| compound | symmetry | theory | energy of formation [eV/atom] |
|---|---|---|---|
| NiCuCoSi₃ | R3m | DFT-r2SCAN | -0.21 |